Calculated properties

Compound	Symmetry	System	Theory	Remark	Formation enthalpy [eV atom⁻¹]
Cs2CdPbO4	P1	-	r2SCAN	-	-1.26
NbSTe	Cm, #8	-	rVV10	-	-0.75
Sn2GeS6	P-3m1, #164	-	rev-vdW-DF2	-	-0.43
FeNiB2	Amm2, #38	-	PBEsol	-	-0.38
La6Al2NO	Fm-3m, #225	-	MACE-MPA-0 (machine-learned potential)	-	-1.11
Mn2HfMoO8	Cmmm	-	PBEsol	-	-2.26
ZrAuGa	P-6m2, #187	-	PET-MAD-S 1.6 (machine-learned potential)	-	-0.68
Ta8Ru3Mg	P4/mmm, #123	-	r2SCAN+SOC	-	-0.14
Ni2ZrSnO6	R3, #146	FM	r2SCAN	-	-2.14
MgPtAu6	I4/mmm, #139	-	MS0	-	-0.27
Nb6Mg3Ag	Amm2, #38	-	PET-OMat-S (machine-learned potential)	-	0.11
PtFeCo6	Cmmm, #65	-	PBEsol	-	0.01
ordered Pd2Al1.5Ga1.5	Pc, #7	-	PBEsol	-	-0.67
LiNi2Al	P4/mmm, #123	-	r2SCAN+rVV10	-	-0.29
BaHfSe3	P63/mmc, #194	-	PET-OMat-S (machine-learned potential)	-	-1.59
Sr4Cu4AsPBi2	P-6m2, #187	-	PET-MAD-S 1.6 (machine-learned potential)	-	-0.75
Ca2PtO4	Cmmm, #65	-	r2SCAN	-	-2.23
BaPbSnBiO6	F-43m, #216	-	HSE06	doubtful: it includes the strain energy of another functional's geometry	-1.54
Sc6CrIr5	Immm, #71	-	r2SCAN	-	-0.98
Ni3AgInBi	P-6m2, #187	-	PBEsol	-	0.27
NaSnTe2	I4/mcm, #140	-	PBEsol	-	-0.44
Co2Pt2Cu3	C2/m, #12	-	HSE06	-	-0.21
Mg6Ir2Ag	P-3m1	-	MACE-MPA-0 (machine-learned potential)	-	-0.28
CuAgSiSSe2	P21, #4	-	r2SCAN	-	-0.38